Simulation summary

PBE predicts that the (110) facet of germanium(IV) selenide (GeSe2) (space group #122) (10.7 Å film) has an electron affinity (EA) of 4.71 eV. r2SCAN gives the (11-20) facet of anti-CdCl2-type dicesium oxide (10.3 Å film) an electron affinity (EA) of 1.07 eV. In the lab, Cs2O (R-3m) shows an electron affinity of 0.6 eV (approximate). PBE gives the (11-20) facet of PbCdTe2 (space group #166) (4.5 Å film) an electron affinity (EA) of 3.88 eV. PBE+D3(BJ) predicts that the (010) facet of monoclinic caustic soda (5.1 Å film) has an electron affinity (EA) of 1.75 eV. RPBE gives a (001) thin film of gallium mononitride (GaN) (about 8 Å thick) an electron affinity (EA) of 4.03 eV. PW91 gives the (10-10) facet of wurtzite cadmium(II) telluride (7.9 Å film) an electron affinity (EA) of 3.95 eV. Experimentally, CdTe (F-43m) has an electron affinity of 4.28 eV (p-type). PBEsol gives the (11-20) facet of CuPt-type InAlP2 (10.1 Å film) an electron affinity (EA) of 4.39 eV. HSE03 predicts that the (110) facet of beta-YPS (16.1 Å film) has an electron affinity (EA) of 1.67 eV. PBE predicts that the (110) surface of OsRuAs4 (space group P2/m) (5.3 Å film) has an electron affinity (EA) of 4.33 eV. HSE06+D3(BJ) predicts that the (10-10) facet of α-quartz silicon(IV) oxide (space group #152) (10.0 Å film) has an electron affinity (EA) of 3.54 eV. Experimentally, SiO2 (amorphous) has an electron affinity of 0.9 eV (300 K, approximate). PBE gives the (100) facet of Sn2Ge3 (space group #12) (6.2 Å film, hydrogen-capped) an electron affinity (EA) of 3.70 eV. PBEsol gives the (0001) facet of hexagonal trirubidium antimonide (5.6 Å film) an electron affinity (EA) of 1.75 eV. Experimentally, Rb3Sb (cubic) has an electron affinity of 1.2 eV (p-type).